First-principles data

According to PET-OMat-S (machine-learned potential), a neutral Cu vacancy defect (VCu) in haydeeite (MgH6Cu3O6Cl2) (36 atoms per supercell, pure elements as reference) has an E_form of 2.1 eV.